First-principles data

Q: What does SevenNet-0+D3(BJ) (machine-learned potential) give for MoMgN2 (space group No. 194) ((0001) biaxial strain, ε = +3%)?
A: The energy relative to the unstrained cell is 28.27 meV/atom and the mean in-plane stress, positive in tension is 14.51 GPa.

Task: estimate the MACE-MPA-0 (machine-learned potential) result for silver aluminate (space group No. 194) (+1.12% [11-20]/[0001] shear strain).
Answer: energy relative to the unstrained cell 0.146 meV/atom and shear stress 0.358 GPa

Q: What does r2SCAN+D3(BJ) give for RhLiS2 (space group No. 164) (+4.5% [0001]/[1-100] shear strain)?
A: The energy relative to the unstrained cell is 3.652 meV/atom and the shear stress is 1.677 GPa.

Q: What does r2SCAN+D4 give for GaInO3 II (+2.25% [0001]/[11-20] shear strain)?
A: The energy relative to the unstrained cell is 1.858 meV/atom and the shear stress is 2.316 GPa.